Calculated properties

SrEuPt2Ge6 (Amm2, No. 38) by HISS → net magnetic moment μ 0.70 Bohr magnetons per atom
L12 CrPt3 (Pm-3m), +1.5% biaxial strain in the (001) plane by LDA → net magnetic moment μ 0.64 Bohr magnetons per atom [measured: unstrained CrPt3 (Cu3Au type, Pm-3m): saturation moment per atom = 0.545 μB (0 K, ordered state)]
Ni2SnPbO6 (R3) by HSE06 → net magnetic moment μ 0.40 Bohr magnetons per atom
Ti3NbMoGe3 (P4mm, No. 99) by r2SCAN → net magnetic moment μ 0.21 Bohr magnetons per atom
ZrCo3B (Pm-3m, No. 221), cell parameters taken from ZrRh3B by HSE12s → net magnetic moment μ 1.27 Bohr magnetons per atom
BaIrPdO6 (P312, No. 149), (0001) plane strained biaxially by -1.6% by PBEsol → net magnetic moment μ 0.31 Bohr magnetons per atom
Fe2Cu3 (I4/mmm, No. 139) by PBEsol → net magnetic moment μ 1.03 Bohr magnetons per atom
CoRu3Pd4Si4 (I-42m, No. 121) by AM05 → net magnetic moment μ 0.13 Bohr magnetons per atom
Na2Fe2OSe2 (I4/mmm, No. 139) by PBEsol+SOC → net magnetic moment μ 1.13 Bohr magnetons per atom
FeCu4S4 (I-42m, No. 121) by r²SCAN+rVV10 → net magnetic moment μ 0.44 Bohr magnetons per atom
MnB2 (manganese diboride) (Cmmm, No. 65) by vdW-DF-C09 (remark: not the ground state) → net magnetic moment μ 0.64 Bohr magnetons per atom [measured: MnB2 (AlB2 type, P6/mmm): saturation moment per atom = 0.0833 μB (bulk magnetic measurements)]
Cs2VI3F (Immm, No. 71), +3% [010] uniaxial strain, lateral dimensions fixed by r2SCAN → net magnetic moment μ 0.43 Bohr magnetons per atom